First-principles data

low quartz (SiO2), As(Si)-V(O), lowest formation energy configuration for each q by DD-r2SCAN (remark: not checked against measurements) -> relaxation volume (charge -1, Fermi level at the valence band top) 4.7 Å³, relaxation volume (charge -1, Fermi level at the conduction band bottom) -15.9 Å³, slope of the formation energy with tensile biaxial strain in the (001) plane (charge -1, Fermi level at the valence band top) -20 meV/%, slope of the formation energy with tensile strain under uniaxial stress along [100] (charge -1, Fermi level at the valence band top, minimum over orientations) -38 meV/%, slope of the formation energy with tensile strain under uniaxial stress along [100] (charge -1, Fermi level at the valence band top, maximum over orientations) 21 meV/%